Crystal & Symmetry & Case & Theory & Remark & Result & observed \\
\hline
a free-standing (-101) film of 8 cation layers cut from monoclinic (P21/c) ZrO2 & - & with 1 NH3 taken up on each face per 35 Å² cell & PBEsol on r²SCAN+rVV10 geometries & not checked against measurements; sensitive to the arrangement of H & absolute electrostatic potential energy difference between the vacuum regions on either side of the slab 0.01 eV & - \\
a 4-atom Ni cluster on TiN(111), with a full layer of O in the places of the next N & - & unreacted with the surface & r²SCAN+rVV10 & this method missed its lab check; an idealized termination & energy of the heaped or upright form less the flat-lying form -0.29 eV & - \\
wurtzite GaN & P63mc & As on N's site next to As on N's site, charge 0, atom: As with 4 Ga at 2.24 to 2.27 Å, part of the defect & r²SCAN ΔSCF & such values missed their lab check & As 3d core-level binding energy shift relative to substitutional As on the Ga site in charge state +2 -5.10 eV; initial-state As 3d binding-energy shift with respect to the As_Ga defect with charge +2 -5.14 eV; core-hole screening contribution to the As 3d binding-energy shift with respect to substitutional As_Ga with charge +2 0.04 eV & - \\
lone V atom on a substrate-free pristine 1H-MoSe2 single layer & - & - & r²SCAN+rVV10 & this method missed its lab check & E_bind at the most favourable binding site, free-atom reference, positive when bound 2.25 eV; E_f at the lowest-energy site (μ_V = bulk V) 2.66 eV & - \\
interstitial F at the Σ7 (321)[-111] symmetric tilt grain boundary in CsCl-type NiAl & - & areal solute density 1.09 atoms/nm² & LAK + Landauer transport & the same calculation in r2SCAN missed its lab check on pure metals' clean boundaries; may not be converged & added area-specific resistance vs. the undoped boundary 0.106 fΩ m²; resistance–area product (RA) 0.897 fΩ m²; average probability of electron reflection 48.3 %; area-normalized Landauer conductance 0.5389 ×10¹⁵ S/m² & - \\
orthorhombic ZrSi2 & Cmcm, #63 & (011) facet, outer planes as cut: Zr/Si2/Zr/Si at depths of 0.0/0.5/1.0/1.2 Å, axes: 3.7 × 14.8 × 3.7 Å & r²SCAN+rVV10//rev-vdW-DF2 & not checked against measurements & E_vac − E_F 3.9 eV & ZrSi2 (Cmcm): work function 3.95 eV \\
conversion of surface-bound Al(CH3)2 and WOCl4 into surface-bound Al(CH3)2Cl and WOCl3 on W(110) & - & - & optB88-vdW//rev-vdW-DF2 & this method puts whole depositions too far uphill & reaction energy relative to isolated adsorbed species, without coadsorbate interactions -0.96 eV & - \\
the asymmetric 65° grain boundary (-1 1 -8)/(7 1 2) in C11b MoSi2 & - & - & r²SCAN + Landauer transport & this method missed its lab check on pure metals' clean boundaries; a form of nearly equal energy has another resistance; sensitive to the cell, as the crystal has few channels & resistance–area product (RA) 40.9 fΩ m²; 1 − T̄ for electrons incident from the (-1 1 -8) grain (T̄ = mean transmission probability) 84.8 %; 1 − T̄ for electrons incident from the (7 1 2) grain (T̄ = mean transmission probability) 82.1 %; area-normalized Landauer conductance 0.02037 ×10¹⁵ S/m² & - \\